Computed values

* non-crystalline Si–Al–Y–O–N (21.4 at.% Si, 11.3 at.% Al, 4.9 at.% Y, 53.1 at.% O and 9.4 at.% N): DFT-r2SCAN (remark: a learned potential made the glass) zero-frequency dielectric constant 7.70
* non-crystalline La–Zr–Ba–O (19.9 at.% La, 10.4 at.% Zr, 9.6 at.% Ba and 60.2 at.% O): DFT-r2SCAN (remark: a learned potential made the glass) zero-frequency dielectric constant 21.2